DFT results

- HfMn2Hg3 (No. 123): PBEsol D(E) averaged from about 0.4 eV below to about 0.4 eV above E_F 0.703 states/eV per atom, highest zone-center phonon frequency of the computed cell 186.8 cm-1, max. atomic spin moment m_s 3.784 μ_B
- In3Bi3Se7S (No. 160), ε_biax = +0.75% in the (11-20) plane: r2SCAN lattice parameter c 20.58 Å, calculated density 6.101 g/cm³, mean nearest-neighbour (NN) spacing 2.733 Å, minimum distance from Se to its nearest neighbors 2.683 Å, longest Se bond length in the first coordination shell 2.988 Å
- L12 FePt3 (Pm-3m), +1.6% biaxial strain in the (001) plane, other dimensions held: r2SCAN (remark: not the ground state) total magnetic moment per atom 1.27 μB per atom; vs expt.: unstrained FePt3 (disordered fcc, Fm-3m): saturation moment per atom 1 μB (disordered by cold working, low temperature)
- Hf3AuCu2Zn3 (P-62m): MACE-MPA-0 (machine-learned potential) (remark: doubtful: it relaxed to a cell whose proportions differ from the given one's by over 8%) minimum optical phonon frequency ω_min at the Γ point (imaginary modes negative) 70.67 cm-1
- HfSi3Se8 (No. 12): r2SCAN volume per atom 21.9 Å3/atom
- Mg8Pt4Pd2ZnIn (No. 10): HSE12s calculated energy gap 0.00 eV
- Sc2MnCo3 (No. 65), at the lattice parameters of Sc2MnRh3: r2SCAN D(E) averaged from about 0.2 eV below to about 0.2 eV above E_F 0.846 states/eV per atom, spin polarisation in the vicinity of the Fermi level -40.05 %, max. atomic spin moment m_s 3.447 μ_B
- SrO (strontium monoxide) (No. 194), ε_biax = +1% in the (11-20) plane: DD-r²SCANH strong optical absorption onset E_onset at 10 μm⁻¹ 5.882 eV, optical reflectivity at a wavelength of 589 nm 8.431 %, n(589 nm) 1.818, k at 589 nm 0.000, n(193 nm) 2.191, k at 193 nm 0.258; vs expt.: unstrained SrO (rock-salt, Fm-3m): refractive index 1.87 (at 589 nm)
- CaMn2P2 (I4/mmm), -0.5% biaxial strain in the (001) plane: PBEsol cell parameter a 3.793 Å, lattice parameter c 9.941 Å, calculated density 4.922 g/cm³, mean nearest-neighbour (NN) spacing 2.378 Å, minimum distance from Ca to its nearest neighbors 2.989 Å, longest Ca bond length in the first coordination shell 3.126 Å
- C6H5FN2O2 (No. 14): LDA (remark: doubtful: it includes the strain energy of another functional's geometry) ΔE_f -0.30 eV atom⁻¹
- SnZrTi2O8 (No. 89): r2SCAN (remark: doubtful) hole effective mass (harmonic mean over directions) 2.060 mₑ
- TiCo (No. 221): LDA D(E) averaged from about 0.2 eV below to about 0.2 eV above E_F 1.191 states/eV per atom, avg. Fermi velocity v_F 3.215 10⁵ m/s, spin polarisation in the vicinity of the Fermi level 6.78 %, max. atomic spin moment m_s 0.700 μ_B